Simulation summary

With transition-state theory on optB88-vdW//r2SCAN+rVV10, we obtain for the reaction [C6H6N]* + HfCp2Me2 → Me* + [C6H6N]Hf(C5H5)2Me (HfCp2Me2 = bis(cyclopentadienyl)dimethylhafnium) at a full inhibitor layer of aniline (bound by aniline → C6H6N* + ½ H2; 5.4 per nm²), less one molecule per cell, on clean Cu(111) (1.48 nm² surface unit cell, gas-phase pressure of 10 Pa) (remark: not checked against measurements; a surface atom is drawn up, over an unknown barrier; with estimated vibrations) a Arrhenius activation energy of desorption of the gaseous product (250 °C) of 1.36 eV and a log10 of the rate constant of desorption of the gaseous product in s⁻¹ (250 °C) of 5.8.

With transition-state theory on rev-vdW-DF2//r2SCAN+rVV10, we obtain for the reaction O-H* + Ir(MeCp)(chd) → O-Ir(chd)* + MeCpH (Ir(MeCp)(chd) = (1,3-cyclohexadiene)(methylcyclopentadienyl)iridium) on methylated amorphous SiO₂ with 2.8 × 10¹⁴ Si-CH₃/cm² and 1.4 × 10¹⁴ OH/cm² (SiOCH model) (1.45 nm² surface unit cell, gas-phase pressure of 10 Pa) (remark: not checked against measurements; one patch of a glass that a learned potential made; the slab may have a lower form) a Arrhenius activation energy of desorption of the gaseous product (250 °C) of 1.15 eV and a log10 of the rate constant of desorption of the gaseous product in s⁻¹ (250 °C) of 7.3.

With transition-state theory on rev-vdW-DF2//r2SCAN+rVV10, we obtain for the reaction O-H* + Ru(acac)2(CO)2 → O-Ru(acac)(CO)2* + Hacac (Ru(acac)2(CO)2 = bis(acetylacetonato)dicarbonylruthenium) on a-Al₂O₃ (7.2 OH/nm²) (2.22 nm² surface unit cell, gas-phase pressure of 10 Pa) (remark: not checked against measurements; one patch of a glass that a learned potential made; the slab has a lower form) a Arrhenius activation energy of desorption of the gaseous product (250 °C) of 1.31 eV and a log10 of the rate constant of desorption of the gaseous product in s⁻¹ (250 °C) of 6.3.

With transition-state theory on ωB97M-V//r2SCAN+rVV10, we obtain for the reaction [C7H8N]* + HfCl4 → Cl* + [C7H8N]HfCl3 at a full inhibitor layer of p-toluidine (bound by toluidine + OH* → C7H8N* + H2O; 4.2 per nm²) on a-HfO₂ (6.7 OH/nm²) (1.19 nm² surface unit cell, gas-phase pressure of 10 Pa) (remark: not checked against measurements; one patch of a glass that a learned potential made; with estimated vibrations) a Arrhenius activation energy of desorption of the gaseous product (250 °C) of 0.95 eV and a log10 of the rate constant of desorption of the gaseous product in s⁻¹ (250 °C) of 10.9.

With transition-state theory on HSE06-D3(BJ)//r2SCAN+rVV10, we obtain for the reaction O-H* + MoCl5 → O-MoCl4* + HCl on Si(100)-(2×1), with one OH and one H on each dimer, and every OH on the same side of the row (1.18 nm² cell, gas at 10 Pa) (remark: not checked against measurements; a lower, reacted state exists; other bonds change too) a Arrhenius activation energy of desorption of the gaseous product (250 °C) of 0.25 eV and a log10 of the rate constant of desorption of the gaseous product in s⁻¹ (250 °C) of 12.3.

Calculations on the reaction CCTBA → Co2(CO)5(C6H10)* + CO (CCTBA = dicobalt hexacarbonyl tert-butylacetylene) on a-Si₃N₄ slab terminated by NH₂ (4.3 nm⁻²) and NH (4.3 nm⁻²) (1.16 nm² surface unit cell, gas-phase pressure of 10 Pa) with transition-state theory on HSE06-D3(BJ)//r2SCAN+rVV10 (remark: not checked against measurements; a lower, reacted state exists; its edge-sharing tetrahedra may be unusually reactive; one patch of a glass that a learned potential made; the reference surface relaxed to a lower form; the slab has a lower form) yield a Arrhenius activation energy of desorption of the gaseous product (250 °C) of 0.18 eV and a log10 of the rate constant of desorption of the gaseous product in s⁻¹ (250 °C) of 12.3.

Calculations on the reaction O-H* + Hf(NMe2)4 → O-Hf(NMe2)3* + HNMe2 (Hf(NMe2)4 = tetrakis(dimethylamido)hafnium) at a full inhibitor layer of butylphosphonic acid (bound by BuPO3H2 → PC4H10O3* + H*; 2.8 per nm²), less one molecule per cell, on wz-CoO(0001) with 5.7 bridging OH nm⁻², as a model of the native oxide on cobalt (1.40 nm² surface unit cell, gas-phase pressure of 10 Pa) with transition-state theory on optB88-vdW//r2SCAN+rVV10 (remark: not checked against measurements; a product has no bond to the surface, and might desorb; this method nearly closes the oxide's gap; with estimated vibrations) yield a Arrhenius activation energy of desorption of the gaseous product (250 °C) of 0.59 eV and a log10 of the rate constant of desorption of the gaseous product in s⁻¹ (250 °C) of 11.2.

Calculations on the reaction [C2H5S]* + Ru(EtCp)2 → EtCp* + [C2H5S]Ru(EtCp) (Ru(EtCp)2 = bis(ethylcyclopentadienyl)ruthenium) at a full inhibitor layer of diethyl sulfide (bound by Et2S → C2H5S* + C2H5*; 2.2 per nm²) on pristine (100) surface of TiN (1.78 nm² surface unit cell, gas-phase pressure of 10 Pa) with transition-state theory on rev-vdW-DF2//r2SCAN+rVV10 (remark: not checked against measurements; the separated products may be too high; with estimated vibrations) yield a Arrhenius activation energy of desorption of the gaseous product (250 °C) of 1.76 eV and a log10 of the rate constant of desorption of the gaseous product in s⁻¹ (250 °C) of 0.4.

With transition-state theory on rev-vdW-DF2//r2SCAN+rVV10, we obtain for the reaction MoOCl3* + H2 → MoHOCl2* + HCl on amorphous Ta₂O₅ with 4.7 OH per square nanometre, following O-H* + MoOCl₄ → O-MoOCl₃* + HCl (1.27 nm² surface unit cell, gas-phase pressure of 10 Pa) (remark: not checked against measurements; one patch of a glass that a learned potential made; the precursor's own reaction is doubtful; the slab has a lower form) a Arrhenius activation energy of desorption of the gaseous product (250 °C) of 0.34 eV and a log10 of the rate constant of desorption of the gaseous product in s⁻¹ (250 °C) of 11.5.

With transition-state theory on r2SCAN+rVV10, we obtain for the reaction O-H* + Hf(NMe2)4 → O-Hf(NMe2)3* + HNMe2 (Hf(NMe2)4 = tetrakis(dimethylamido)hafnium) at a full inhibitor layer of bis(dimethylamino)dimethylsilane (bound by SiMe2(NMe2)2 + H* → SiC4H12N* + C2H7N; 2.0 per nm²), less one molecule per cell, on model native oxide of Mo: a-MoO₃, 4.1 OH nm⁻² (1.46 nm² surface unit cell, gas-phase pressure of 10 Pa) (remark: not checked against measurements; its electronic state is in doubt; one patch of a glass that a learned potential made; with estimated vibrations) a Arrhenius activation energy of desorption of the gaseous product (250 °C) of 1.03 eV, a log10 of the prefactor of desorption of the gaseous product in s⁻¹ (250 °C) of 18.8 and a log10 of the rate constant of desorption of the gaseous product in s⁻¹ (250 °C) of 8.9.

Calculations on the reaction [C4H9S]* + MoCl5 → Cl* + [C4H9S]MoCl4 at a full inhibitor layer of butanethiol (bound by BuSH → C4H9S* + ½ H2; 6.1 per nm²) on clean W(110) (1.48 nm² surface unit cell, gas-phase pressure of 10 Pa) with transition-state theory on r2SCAN+rVV10 (remark: not checked against measurements; each molecule is taken to wait as the bound ion; other bonds change too; the separated products may be too high; with estimated vibrations) yield a Arrhenius activation energy of desorption of the gaseous product (400 °C) of 1.28 eV, a log10 of the prefactor of desorption of the gaseous product in s⁻¹ (400 °C) of 20.5 and a log10 of the rate constant of desorption of the gaseous product in s⁻¹ (400 °C) of 11.0.

With transition-state theory on r2SCAN+rVV10, we obtain for the reaction [C2H5O]* + MoCl5 → Cl* + [C2H5O]MoCl4 at a full inhibitor layer of ethanol (bound by EtOH + OH* → C2H5O* + H2O; 4.5 per nm²), less one molecule per cell, on hydroxylated m-ZrO₂(1̄11) with 4.5 bridging OH/nm² (1.33 nm² surface unit cell, gas-phase pressure of 10 Pa) (remark: not checked against measurements; in the adsorbed product the ligand only bridges to the surface; with estimated vibrations) a Arrhenius activation energy of desorption of the gaseous product (400 °C) of 1.16 eV, a log10 of the prefactor of desorption of the gaseous product in s⁻¹ (400 °C) of 19.3 and a log10 of the rate constant of desorption of the gaseous product in s⁻¹ (400 °C) of 10.6.